{"compound": "PbCo2F6", "space_group": "P-31m", "method": "r2SCAN", "remark": "doubtful", "harmonic average of the effective mass of holes over crystal directions [m₀]": 3.936}
{"compound": "monoclinic Cd₂BaCs₂S₄", "space_group": "C2/m, No. 12", "method": "HSE06", "remark": "doubtful", "harmonic average of the effective mass of holes over crystal directions [m₀]": 1.196}
{"compound": "triclinic LiB₃S₅", "space_group": "P1, No. 1", "method": "r2SCAN", "harmonic average of the effective mass of holes over crystal directions [m₀]": 1.502}
{"compound": "tetragonal CuPN₂", "space_group": "I4̄2d, No. 122", "method": "PBEsol", "harmonic average of the effective mass of holes over crystal directions [m₀]": 1.741, "median energy of optical excitations [eV]": 7.276}
{"compound": "rhombohedral Ge₄Sb₂Se₇", "space_group": "R3̄m, No. 166", "method": "r2SCAN+rVV10", "harmonic average of the effective mass of holes over crystal directions [m₀]": 0.181}
{"compound": "tetragonal W₂PbSrO₈", "space_group": "I4̄, No. 82", "method": "r2SCAN", "harmonic average of the effective mass of holes over crystal directions [m₀]": 2.228}
{"compound": "trigonal Ho₂CN₂O₂", "space_group": "P3̄m1, No. 164", "system": "pressurized to 10 GPa", "method": "r2SCAN", "remark": "doubtful", "harmonic average of the effective mass of holes over crystal directions [m₀]": 2.592}
{"compound": "wurtzite cuprous hydride", "system": "(0001)-plane biaxial strain: +1.2%", "method": "TPSS", "harmonic average of the effective mass of holes over crystal directions [m₀]": 0.496}